DFT results

wurtzite AlN (P63mc), Pd on Al's site, charge -2, spin 1/2, about Cs symmetry, nucleus: Al with 4 N at 1.81 to 1.91 Å, 3.2 Å from the atom with the most spin by HSE (remark: the isotropic part lacks core polarization) -> isotropic ²⁷Al HFCC 2.79 MHz, ²⁷Al anisotropic hyperfine constant b (A∥ = a + 2b) 0.49 MHz